Computed values

According to one-shot HSE06 on r2SCAN+rVV10 orbitals and geometries, a free-standing (112) film of 8 cation layers cut from tetragonal (P42/nmc) Hf0.5Zr0.5O2 (indexed on a 3.6 × 3.6 × 5.2 Å cell, Hf and Zr in alternate planes, with 1 × (O replaced by NH) on each face per 37 Å² cell) (remark: this method missed its lab check; it may have no barrier to the lower form; sensitive to the arrangement of H; only metastable; the k-mesh can miss a band edge) has an ionisation energy from the bulk band edge (mean of both faces) of 7.30 eV.
According to ωB97M-V//ωB97X-D3(BJ), the gas-phase dissociation CoCp(CO)(CNMe) → CoCp(CNMe) + CO (CNMe: methyl isocyanide) (remark: not checked against measurements) has a BDE(0 K) of 1.05 eV.
According to RPBE on rescaled r2SCAN geometries, N_i migration in dimolybdenum carbide (Mo2C) [Pbcn, No. 60] (at rest N takes a site of C and pushes that atom out) (remark: not checked against measurements; the lowest interstitial has a host atom off its site, which may take a high barrier to reach; in the undisturbed crystal it would dissolve less, bind to vacancies more strongly and perhaps move faster; reaching this path from the most stable site may cost more) has a 3D migration energy barrier E_m without zero-point correction of 2.36 eV and a 3D diffusion barrier with r2SCAN zero-point correction of 2.38 eV.
At the rev-vdW-DF2 level, Rh(C2H4)2(acac) adsorbed on Rh(111) precovered with 5.7 NH per nm² (1.57 nm² cell, acac: acetylacetonate) shows a sum of net atomic Bader charges over the adsorbate of -0.01 e, a work function change upon adsorption, ΔΦ of 0.06 eV and an upper end of the adsorbate's harmonic vibrational spectrum of 3109 1/cm.
At the DD-PBE0 on HSE06 geometries level, a Cr_Si center in disilicon dinitride oxide (Si2N2O) [Cmc2_1, No. 36] (charge -2, spin 2, about C1 symmetry, nucleus: Si with 1 O at 1.65 Å and 3 N at 1.65 to 1.76 Å, 3.03 Å from the atom with the most spin) shows a net spin within the atom's Voronoi cell of 0.012 electrons.
At the DFT-PBEsol level, N diffusion along the symmetric tilt grain boundary of hcp Ru with boundary plane (10-12) and tilt axis [1-210] (remark: the same calculation in r2SCAN missed its lab check) shows an energy of the segregated solute minus that at its most stable site in bulk Ru of -1.06 eV.
According to ωB97X-D3(BJ), the gas-phase protolysis SnCl4 + (CH3)2NNH2 → Sn(CH3N(CH3)NH)Cl3 + HCl has an entropy of activation at 298 K with respect to the free reactants (singlet channel, 1 bar standard state) of -162.8 J/(mol K) and a ZPVE term in the enthalpy barrier for the singlet channel with respect to infinitely separated reactants of -11.1 kJ mol⁻¹.
At the r2SCAN+rVV10 level, a wurtzite-phase Al0.67Sc0.33N(0001) layer between two iridium (111) contacts held at the same potential (8 cation planes thick, ordered alloy with zigzag chains of the rarer cation, fcc Ir strained to fit the film, abrupt single-domain model, polarized from bottom to top, with one N vacancy in the outermost layer at the bottom interface, one per 55 Å², neutral cell) (remark: not checked against measurements) shows a distance between the vacant site and its nearest Sc neighbour in the relaxed structure of 2.34 Å, a distance between the vacant site and its nearest N neighbour in the relaxed structure of 2.82 Å, a distance between the vacant site and its nearest Ir neighbour in the relaxed structure of 1.71 Å and a distance between the vacant site and its nearest Al neighbour in the relaxed structure of 1.76 Å.
At the r2SCAN molecular dynamics level, one impact of a neutral 25 eV H atom on amorphous Si3N4 with NH2 and NH (rearranged configuration) (incident along the normal, aimed at a point 0.1 Å from the highest Si atom, on a line that passes 0.60 Å from H 0.7 Å above the top and 0.66 Å from N at the top, slab at 0 K, depths below the host's highest atom, negative above it) (remark: one trajectory, not a mean; a learned potential made the glass) shows a slab KE at t = 5.9 fs of 1.83 eV, a slab KE at t = 7 fs of 1.41 eV, a slab KE at t = 11.2 fs of 1.97 eV, a slab KE at t = 15.5 fs of 2.21 eV, a slab KE at t = 15.7 fs of 2.62 eV and a slab KE at t = 18.1 fs of 3.46 eV.
At the detailed balance with unit sticking on r2SCAN+rVV10//rev-vdW-DF2 level, Al(CH3CH(CH2)CH3)2(N(CH3)2) adsorbed on Al-terminated D023-ZrAl3(110) (remark: the same calculation in rev-vdW-DF2 missed its lab check on binding energies; some starts fell apart, so it may be short-lived) shows a log10 k_des (s⁻¹) at 200 °C of -2.6, a log10 k_des (s⁻¹) at 300 °C of 1.2 and a log10 k_des (s⁻¹) at 400 °C of 3.9.
At the DFT-HSE06 level, a Ta_Ge center in rutile germania [P4_2/mnm, No. 136] (in its lowest form at each charge) (remark: the supercell may bias an open shell's anisotropy; not checked against measurements) shows a thermodynamic transition level ε(+1/0) relative to the valence band maximum at a hydrostatic volumetric strain of -1.5% of 3.676 eV, a thermodynamic transition level ε(+1/0) relative to the valence band maximum at a hydrostatic volumetric strain of +1.5% of 3.643 eV, a Fermi level above E_V at which the stable charge state changes between +1 and 0, with -2% biaxial strain in the (001) plane of 3.607 eV, a (+1/0) charge transition level above the VBM at -1% strain under uniaxial stress along [100] of 3.656 eV and a (+1/0) charge transition level above the VBM at +1% strain under uniaxial stress along [100] of 3.676 eV.
At the HISS level, an N vacancy near the interface of Si3N4 on the polar faces of GaN (2.2 Å into the amorphous Si3N4 from interface 2, the N face, (000-1), of GaN against Si3N4, at a site bonded to 3 Si, Fermi level at the VBM of GaN, against N2 molecules) (remark: one site in one model; its rebonding leaves an atom further out short of a bond; not converged with the cell's size; not checked against measurements) shows a defect formation energy in charge state +2 of -3.04 eV.
According to r2SCAN ΔSCF, an O atom (of a hydroxyl; neighbours In at 2.29 Å (which has 6 O), In at 2.40 Å (6 O), In at 2.44 Å (6 O); H at 0.981 Å; 0.98 Å from the defect) at interstitial H (charge +1; as a hydroxyl; nearest metals In at 2.5 Å, In at 2.7 Å, In at 2.9 Å, In at 3.2 Å and In at 3.3 Å) in amorphous indium gallium oxide with an atomic In:Ga ratio of 3:1 (remark: a learned potential made the glass; without the cell's charged background, about 0.2 eV higher per unit of positive charge) has an O 1s BE shift vs. mean O BE of the defect-free film of 1.35 eV.
At the r2SCAN + T-matrix level, Sn on B's site in cubic BAs [F-43m] (charge +1) (remark: not checked against measurements) shows a ν_res, lowest resonant scattering frequency of phonons, sharp or broad, from phase shifts of 3.1 THz.
At the LC-ωPBE-D3(BJ)/SMD//B3LYP-D4 level, aqueous Hf–N bond cleavage by HF and H3O⁺ in the HfF3-NHHf(OH)3 cluster model of an oxidized hafnium nitride surface (3 further explicit waters, etchant at 1 mol/L, its parts already together, a path on which the metal first binds the new group) (remark: this method missed its lab check; the change with temperature is unreliable; the metal has fewer neighbors than in many solids, so may react far more easily than its film; the metal may hold too few waters; ωB97M-V's barriers on metals are below measured ones; forms with a further bridge, which can be much lower, were left out) shows a log10 k (Eyring, per bond, k in s⁻¹, 80 °C, 1 M preassociated etchant) of 4.7.
At the DFT-r2SCAN level, a Zr atom (bonded to 6 O at 2.03 to 2.25 Å and 1 F at 2.09 Å; bonded to the added F; 3.2 Å into the orthorhombic Hf0.5Zr0.5O2 from the electrode's outer plane that the polarization points towards) at interstitial F (2.5 Å into the orthorhombic Hf0.5Zr0.5O2 from the electrode's outer plane that the polarization points towards) in a stack of orthorhombic Hf0.5Zr0.5O2 between W(001) electrodes with 6.0 more O per nm² (remark: one small model of the interface; the stack has a lower, rebuilt form; includes a wider rearrangement of the stack) shows a Zr Bader charge (ground state) of 2.68 e and an occupancy gain of the atom carrying the core hole (states within about ±1 eV of E_F) of 0.60.